First-principles data

Q: What does RPBE//rev-vdW-DF2 give for the reaction SiH* → H* + Si* on Ru(10-15) (remark: not checked against measurements)?
A: The ΔE_rxn (species adsorbed separately) is -0.41 eV.

Q: What does r2SCAN molecular dynamics give for one impact of a neutral 25 eV Ar atom on chlorinated monoclinic HfO2(-111), with 2.3 terminal Cl and 6.9 bridging Cl per nm² (incident along the normal, aimed at a point 0.1 Å from the highest atom, which is Cl, on a line that passes 0.07 Å from Cl 2.1 Å above the top and 0.70 Å from Hf 0.2 Å below the top, slab at 0 K, depths below the host's highest atom, negative above it) (remark: one trajectory, not a mean)?
A: The depth coordinate of the projectile at time 1.2 fs is -5.82 angstrom, the depth coordinate of the projectile at time 7.1 fs is -5.17 angstrom, the depth coordinate of the projectile at time 13.1 fs is -4.52 angstrom, the depth coordinate of the projectile at time 19.4 fs is -3.88 angstrom, the depth coordinate of the projectile at time 24.4 fs is -3.52 angstrom and the depth coordinate of the projectile at time 39.8 fs is -3.26 angstrom.

Q: What does HSE06 ΔSCF on r2SCAN geometries give for interstitial Rh in diamond cubic Si [Fd-3m] (charge -1, atom: Rh with 10 Si at 2.37 to 3.00 Å, part of the defect) (remark: such values missed their lab check, which had only other elements; one k-point can split like atoms by about 0.3 eV)?
A: The ΔE_B(Rh 3d) relative to Rh_Si (q = -1) is -0.98 eV.

Task: estimate the r2SCAN+rVV10 result for the band of the antisymmetric C-H stretch of CH3 bonded to N (the 2nd highest in wavenumber of 3 such; one mode per cell) at the reacting site after the step O-H* + O-Hf(C5H5)(NMe2)2* → (O)2Hf(C5H5)(NMe2)* + HNMe2 (earlier: HfCp(NMe2)3 binds at O-H and loses NMe2 as HNMe2) on a-SiO2 (4.1 OH/nm²) (lateral cell size 1.5 nm²) (remark: one small patch, and a learned potential made the glass; the product may have lower forms).
Answer: average bond length for the stretching mode 1.096 angstrom and bond-projected interatomic force constant in Cartesian coordinates 29.1 eV/Å²

Task: estimate the r²SCAN result for glide on (111) with slip vector 1/2[1-10] in AlTi [P4/mmm, No. 123].
Answer: slip vector magnitude 2.812 angstrom

Task: estimate the r2SCAN+rVV10 result for wurtzite AlN with Sc on 25% of the cation sites ((0001) film at +3% biaxial strain, one quasi-random Al36Sc12N48 cell, uniform polarization reversal through the layered hexagonal structure).
Answer: switched charge density along c divided by two (P_s) 96.6 μC/cm2, mean anion displacement relative to the cations 0.890 angstrom and effective charge per anion over the polarization reversal path -3.11 e

Q: What does HSE give for Ge on Al's site next to a vacancy of Al in wurtzite AlN [P63mc] (in its lowest form at each charge) (remark: not checked against measurements)?
A: The (0/−) thermodynamic transition level above the valence band edge is 1.99 eV, the pressure coefficient of the (0/-1) charge transition level with respect to the valence band edge is 1 meV/GPa and the pressure coefficient of E_C − ε(0/-1) is 43 meV/GPa.

Task: estimate the B2GP-PLYP-D3(BJ)//ωB97X-D3(BJ) result for the gas-phase ion-pair formation e⁻ + GaH(OiPr) → Ga(OiPr)⁺ + H⁻ + e⁻ (remark: not checked against measurements).
Answer: thermochemical onset at 0 K 9.33 eV

Task: estimate the HSE06-D3//r2SCAN+rVV10 result for Br2 on β-Si3N4(0001) with surface coverages of 6.0 NH2/nm² and 6.0 NH/nm² (undissociated, 0.67 molecules/nm²) (remark: not checked against measurements).
Answer: E_ad (negative values indicate attraction to the surface) -0.84 eV

Task: estimate the r²SCAN result for interstitial F in amorphous In-Ga-Zn oxide (In:Ga:Zn = 5:1:3) (at a site where it rests at charge -1 as a fluoride ion, with F bonded to In at 2.23 Å, Zn at 2.24 Å, In at 2.26 Å, Fermi level at the conduction band minimum, against ½F2) (remark: a learned potential made the glass; not checked against measurements; one site in one model).
Answer: E_f (q = -1) -2.86 eV

Q: What does PBE0-D3(BJ)//ωB97X-D3(BJ) give for the dissociative attachment process e + SiF3(SH) → F + SiF2(SH)⁻ in the gas phase (remark: not checked against measurements)?
A: The thermochemical onset at 0 K is 4.37 eV.

Task: estimate the r2SCAN+rVV10 result for the etch step *AuF + *F → AuF2(g) (the Au is an adatom, and takes F from the terrace) on F-covered Au(111) (7.7 F atoms per nm² on the terrace) (lateral cell area of 1.16 nm²) (remark: not checked against measurements; the initial surface has a lower form).
Answer: activation energy barrier 0.07 eV

Task: estimate the r²SCAN result for a Zn atom (bonded to 5 O at 1.92 to 2.35 Å) in amorphous InGaZnO4 of low density (5.53 g/cm³) (defect-free, quenched sample 3) (remark: such values missed their lab check; a learned potential made the glass).
Answer: ⁶⁷Zn quadrupole coupling constant (C_Q) 15.3 MHz and EFG tensor asymmetry 0.65

Q: What does PBEsol + non-self-consistent spin-orbit coupling on rescaled r2SCAN geometries give for a free-standing (0001) slab, 3.98 nm thick, of MoP [P-6m2, No. 187] (25 atomic planes, top and bottom surfaces terminated by molybdenum)?
A: The N(E_F) is 0.478 states/(eV atom).

Task: estimate the HSE result for Na on W's site in free-standing monolayer 2H-WSe2 (remark: such values missed their lab check).
Answer: (+/0) thermodynamic transition level above the valence band edge 0.16 eV, (+/0) thermodynamic transition level below the conduction band edge 1.92 eV, Fermi-level position of the +1/0 charge-state transition, with the vacuum level as zero -5.32 eV, (0/−) thermodynamic transition level above the valence band edge 1.00 eV, (0/−) thermodynamic transition level below the conduction band edge 1.07 eV and Fermi-level position of the 0/-1 charge-state transition, with the vacuum level as zero -4.47 eV

Task: estimate the TASK result for C substituting for O, with F added, near the a-Al2O3/a-InGaZnO4 interface (1.2 Å from interface 1 on the amorphous InGaZnO4 side) (remark: one site in one model; one charge is only metastable; the glass itself may hold the carrier; a nearby site is lower; a lower state of another sort isn't counted; includes a wider rearrangement of the stack; the same calculation in HSE06 missed its lab check).
Answer: trap energy E_T − E_V for the +3/+2 transition, with respect to the a-InGaZnO4 valence band 3.19 eV and trap energy E_T − E_V for the +3/+1 transition, with respect to the a-InGaZnO4 valence band 2.63 eV